Calculated properties

Au2GeHgTe4 [I-42m, No. 121], +1% uniaxial strain along [100], other dimensions held | DFT (r2SCAN) | lowest optical phonon frequency at Γ (imaginary shown as negative): 10.78 cm-1
thortveitite (O7Sc2Si2), +1.5% biaxial strain in the (100) plane | DFT (r2SCAN) | lowest optical phonon frequency at Γ (imaginary shown as negative): 140.9 cm-1 | direction-averaged optical dielectric constant: 3.331 | directionally averaged long-wavelength refractive index: 1.825 [expt.: unstrained O7Sc2Si2 (thortveitite, C2/m): refractive index 1.756 (single crystal, at 589 nm, least principal value)]
Ca2GeSiZn2 [P-6m2, No. 187] | hybrid DFT (HSE06) | lowest optical phonon frequency at Γ (imaginary shown as negative): 77.10 cm-1
BCdLiO3 [P-1, No. 2] | DFT (r2SCAN) | lowest optical phonon frequency at Γ (imaginary shown as negative): 72.11 cm-1 | direction-averaged optical dielectric constant: 3.118 | directionally averaged long-wavelength refractive index: 1.766
HSeTeY [Pm, No. 6] | r²SCAN+D3(BJ) | lowest optical phonon frequency at Γ (imaginary shown as negative): 37.39 cm-1
ordered Hf0.5Zr0.5N [P63/mmc, No. 194] | PET-OMat-S (machine-learned potential) | lowest optical phonon frequency at Γ (imaginary shown as negative): 80.71 cm-1
intermetallic TiRhCuPb [F-43m, No. 216] | BEEF-vdW | lowest optical phonon frequency at Γ (imaginary shown as negative): 100.6 cm-1
AlB4N5 [I-4, No. 82], +3% biaxial strain in the (001) plane | DFT (PBEsol) | lowest optical phonon frequency at Γ (imaginary shown as negative): 435.9 cm-1 | average lattice thermal conductivity at room temperature: 126.6 W m-1 K-1 | in-plane (⊥ c) lattice thermal conductivity at room temperature: 124.4 W m-1 K-1 | lattice thermal conductivity κ_L along c at room temperature: 131.0 W m-1 K-1 | direction-averaged lattice contribution to the thermal conductivity at room temperature with every element isotopically pure: 136.4 W m-1 K-1
HfNbTa2Ge2 [Cmcm] | PET-MAD-S 1.6 (machine-learned potential) | lowest optical phonon frequency at Γ (imaginary shown as negative): -54.72 cm-1
Mo2S2SeTe [Cm, No. 8], +2% biaxial strain in the (100) plane, other dimensions held | HSE06+D3(BJ) | lowest optical phonon frequency at Γ (imaginary shown as negative): 110.9 cm-1
C49 Si2Ti [Cmcm, No. 63] | PET-OMAD-S (machine-learned potential) | lowest optical phonon frequency at Γ (imaginary shown as negative): 195.0 cm-1
MgPbSSe [I41md, No. 109] | PET-MAD-S 1.6 (machine-learned potential) | lowest optical phonon frequency at Γ (imaginary shown as negative): -111.4 cm-1
shandite-type In2Ni3Se2, at 4 GPa | DFT (PBEsol) | lowest optical phonon frequency at Γ (imaginary shown as negative): 85.45 cm-1
intermetallic Cs2CaMgBi2 [P-4m2, No. 115] | DFT (r2SCAN) | lowest optical phonon frequency at Γ (imaginary shown as negative): 43.79 cm-1 | average lattice thermal conductivity at room temperature: 1.359 W m-1 K-1 | in-plane (⊥ c) lattice thermal conductivity at room temperature: 1.687 W m-1 K-1 | lattice thermal conductivity κ_L along c at room temperature: 0.701 W m-1 K-1 | direction-averaged lattice contribution to the thermal conductivity at room temperature with every element isotopically pure: 1.369 W m-1 K-1
intermetallic WFe2 [Fd-3m, No. 227] | DFT (r2SCAN) | lowest optical phonon frequency at Γ (imaginary shown as negative): 130.1 cm-1
cadmium mercury zinc selenide Cd2Hg3Zn3Se8 [P3m1, No. 156] | DFT (r2SCAN) | lowest optical phonon frequency at Γ (imaginary shown as negative): 14.72 cm-1 | average lattice thermal conductivity at room temperature: 0.833 W m-1 K-1 | in-plane (⊥ c) lattice thermal conductivity at room temperature: 1.048 W m-1 K-1 | direction-averaged lattice contribution to the thermal conductivity at room temperature with every element isotopically pure: 0.844 W m-1 K-1
Ni2Si3 [Immm, No. 71], on the lattice of Al3Ni2 | DFT (r2SCAN) | lowest optical phonon frequency at Γ (imaginary shown as negative): 63.60 cm-1
YNi4In [F-43m] | hybrid DFT (HSE06) | lowest optical phonon frequency at Γ (imaginary shown as negative): 112.7 cm-1
intermetallic La2PdCuAl4 [Amm2, No. 38] | DFT (PBEsol) | lowest optical phonon frequency at Γ (imaginary shown as negative): 84.91 cm-1 | λ_ep: 0.316 | mean free path of electrons at room temperature: 6.226 nm
magnesium indium sulfide MgIn2S4 [I-42m, No. 121] | DFT (PBEsol) | lowest optical phonon frequency at Γ (imaginary shown as negative): 74.88 cm-1 | direction-averaged optical dielectric constant: 5.633 | directionally averaged long-wavelength refractive index: 2.373 | optical birefringence (extraordinary minus ordinary): -0.082
Cd2Mg2STe3 [Cm, No. 8], at 0.5 GPa | DFT (PBEsol) | lowest optical phonon frequency at Γ (imaginary shown as negative): 31.10 cm-1
Al3B2GaSb6 [P3m1, No. 156] | PET-OMAD-S (machine-learned potential) | lowest optical phonon frequency at Γ (imaginary shown as negative): 31.10 cm-1
intermetallic Co2RhNi3Mg6 [Immm, No. 71], +1% biaxial strain in the (001) plane | DFT (PBEsol) | lowest optical phonon frequency at Γ (imaginary shown as negative): 68.30 cm-1
B3N6NaSr4 [Im-3m, No. 229] | DFT (PBEsol) | lowest optical phonon frequency at Γ (imaginary shown as negative): 76.68 cm-1 | average lattice thermal conductivity at room temperature: 3.447 W m-1 K-1 | direction-averaged lattice contribution to the thermal conductivity at room temperature with every element isotopically pure: 3.451 W m-1 K-1
AlAs4BIn2 [Amm2, No. 38], at 3 GPa | PET-OMAD-S (machine-learned potential) | lowest optical phonon frequency at Γ (imaginary shown as negative): 34.49 cm-1
Cu2S2SiTe2Zn [C2, No. 5], +1.5% biaxial strain in the (001) plane | DFT (r2SCAN) | lowest optical phonon frequency at Γ (imaginary shown as negative): 68.95 cm-1
ZnCN2 [I-42d], at 2 GPa | DFT (PBEsol) | lowest optical phonon frequency at Γ (imaginary shown as negative): 52.01 cm-1
intermetallic Cd2PtAg [Pmmm, No. 47] | DFT (r2SCAN) | lowest optical phonon frequency at Γ (imaginary shown as negative): 74.41 cm-1
ordered In0.75Ga0.25Te [Cmcm, No. 63] | DFT (PBEsol) | lowest optical phonon frequency at Γ (imaginary shown as negative): -50.99 cm-1
ZrAu2 [I4/mmm], on the lattice of NbAu2 | DFT (r2SCAN) | lowest optical phonon frequency at Γ (imaginary shown as negative): 83.18 cm-1
sodium manganese selenide NaMnSe2 [I-4m2, No. 119] | DFT (PBEsol) | lowest optical phonon frequency at Γ (imaginary shown as negative): 65.68 cm-1
TaW5Ti2 [I4/mmm] | DFT (PBEsol) | lowest optical phonon frequency at Γ (imaginary shown as negative): 125.4 cm-1 | phonon contribution to the basal-plane electrical resistivity at room temperature: 11.05 micro-ohm cm | ρ_c (phonon-limited, 300 K): 10.99 micro-ohm cm | λ_ep: 0.577 | mean free path of electrons at room temperature: 5.673 nm